* Mo-Co compound Mo$_{2}$Co in No. 140, (101) face, 5.5 Å film: EAM (force field) surface formation energy 2.26 J m⁻²
* GeSi3 in Cmcm: GFN1-xTB (tight binding) V/N 22.5 Å^3/atom
* Co5O8 in F-43m, Zn substituting for Co (4-fold site), 1 in 10: DFT (LDA) total spin magnetic moment of the cell 6.392 μ_B, largest on-site spin moment 2.463 μ_B
* Ge$_{3}$SiC in No. 8: DFT-PBE density of states N(E) averaged over approximately E$_{F}$ ± 0.4 eV 0.071 states/eV per atom
* In$_{2}$Ga$_{4}$P$_{3}$As$_{3}$ in No. 156, Mg replacing In (MgIn) (next to 4 As), 1 in 6: DFT-PBE cell length a 4.031 angstrom, c-axis lattice parameter 20.36 angstrom, average distance from the dopant site to its 4 nearest neighbors 2.543 angstrom, change in average atomic volume -1.212 %
* PbSiC$_{2}$(11$\bar{2}$0) in No. 156, 6.8 Å film: HSE06@PBE conduction band minimum below the vacuum level 4.42 eV
* copper zinc selenide (CuZnSe$_{2}$) in No. 160: MACE-MPA-0 (machine-learned potential) min. optical phonon freq. at Γ (imag. as negative) 51.15 cm-1
* ordered In$_{0.5}$Ga$_{0.5}$As in No. 160: DFT-PBE formation enthalpy -0.27 eV atom⁻¹
* Nb2CN in C2/m: DFT-PBE cell length a 10.45 angstrom, unit-cell edge length b 3.146 angstrom, c-axis lattice parameter 5.477 angstrom, crystallographic density D$_{x}$ 7.942 g/cm^3, average nearest-neighbor distance 2.207 angstrom, β (conventional cell) 100.3 deg
* ordered PbSe$_{0.5}$Te$_{0.5}$(11$\bar{2}$0) in No. 166, 8.9 Å film: HSE06@PBE E$_{vac}$ − E$_{VBM}$ 4.97 eV
* indium gallium zinc oxide (InGaZnO$_{4}$) in No. 160, F replacing O (FO) (next to 3 In and 1 Zn), 1 in 16: SevenNet-0 (machine-learned potential) substitution energy -0.14 eV
* ordered NiGe$_{0.5}$Si$_{0.5}$, film with its surfaces parallel to the (010) planes, about 12 Å thick (on the ordered crystal's own axes), with Ta for the outermost Ge: DFT-PBE work function 4.41 eV
* TeO$_{2}$(010) in No. 19, 4.9 Å film: DFT-PBEsol E$_{vac}$ − E$_{VBM}$ 5.65 eV
* Mg-Cu-Al compound MgCuAl$_{2}$, film with its surfaces parallel to the (001) planes, about 11 Å thick, with Ga for the outermost Al: DFT (LDA) (remark: doubtful) density of states N(E) averaged over approximately E$_{F}$ ± 0.2 eV 0.491 states/eV per atom
* Na2CdPb in F-43m, neutral Cd vacancy, 32-atom cell: DFT-PBEsol density of states N(E) averaged over approximately E$_{F}$ ± 0.4 eV 0.248 states/eV per atom
* ordered Sc$_{0.5}$Al$_{0.5}$N(110) in No. 123, 6.4 Å film: DFT (r2SCAN) calculated band gap 1.73 eV
* ordered Hg$_{0.25}$Mg$_{0.75}$S$_{0.5}$Te$_{0.5}$(11$\bar{2}$0) in No. 156, 8.6 Å film: PET-OMat-S+D3(BJ) (machine-learned potential) surface formation energy 0.38 J m⁻²
* ordered Ga$_{0.5}$Al$_{0.5}$N, film with its surfaces parallel to the (100) planes, about 10 Å thick ({11-20} on the underlying hexagonal axes), with Sc for the outermost Al: DFT-PBE E$_{vac}$ − E$_{VBM}$ 4.44 eV
* ordered Sn$_{0.5}$Ge$_{0.25}$Si$_{0.25}$ in No. 166: DFT-PBEsol cell length a 4.259 angstrom, c-axis lattice parameter 42.38 angstrom
* nickel silicide (NiSi), film with its surfaces parallel to the (001) planes, about 14 Å thick, with Pd for the outermost Ni: PBE+rVV10L work function 4.63 eV
* cobalt nickel boride (CoNiB$_{2}$) in No. 38: DFT-PBEsol formation enthalpy -0.38 eV atom⁻¹
* yttrium scandium aluminum oxide (YSc$_{2}$AlO$_{6}$) in No. 146: MACE-MPA-0+D3(BJ) (machine-learned potential) V/N 11.6 Å^3/atom
* ordered GaTe$_{0.5}$Se$_{0.5}$ in No. 156: r2SCAN+D3(BJ) m$_{e}$* 0.12 m_e
* L12 Fe3Pt in Pm-3m, (111) surface, 6.4 Å film: WC magnetic moment per atom 2.19 Bohr magnetons per atom